Computed values

Q: What does rev-vdW-DF2 give for the band of the bend of OH bonded to Si (mixed with the Si-O stretch of OH bonded to Si; motion of the slab's own bonds; one mode per cell) at the reacting site before the step O-H* + Si(nPr)Cl3 → O-Si(nPr)Cl2* + HCl on (101) surface of α-cristobalite SiO2 with 4.9 Q³ silanols/nm² (cell area 1.6 nm²) (remark: such values missed their lab check in r2SCAN+rVV10)?
A: The harmonic frequency is 976 cm⁻¹.

Task: estimate the r²SCAN+rVV10 result for the band of the rock of SiH3 bonded to Si (one mode per cell) at the reacting site after the step Si2H6(g) → Si2H5* + H* (at the two atoms of one dimer (bare Si and bare C)) on clean Si(001)-(2×1) surface (cell area 2.4 nm²) (remark: the product may have lower forms).
Answer: harmonic frequency 476 cm⁻¹

Q: What does rev-vdW-DF2 give for the band of the bend of OH bonded to two Zn (the higher in wavenumber of 2 such; one mode per cell) at the reacting site before the step O-H* + O-WF5* → (O)2WF4* + HF (earlier: WF6 binds at O-H and loses F as HF) on a-InGaZnO4 surface at a coverage of 6.9 OH/nm² (cell area 1.2 nm²) (remark: such values missed their lab check in r2SCAN+rVV10; one small patch, and a learned potential made the glass)?
A: The harmonic frequency is 890 cm⁻¹.

Task: estimate the PBEsol result for the band of the C-C stretch of CH bonded to two C and Ru (mixed with the bend of CH bonded to two C and Ru; the lower in wavenumber of 2 such; 5 modes per cell) at the reacting site after the step Ru(EtCp)2 → C14H17Ru* + H* (Ru(EtCp)2 dissociates at a C-H bond of an ethyl's CH3) on clean Ir(111) surface (cell area 1.0 nm²) (remark: such values missed their lab check in r2SCAN+rVV10; the product may have lower forms).
Answer: harmonic freq. (intensity-weighted avg.) 1359 cm⁻¹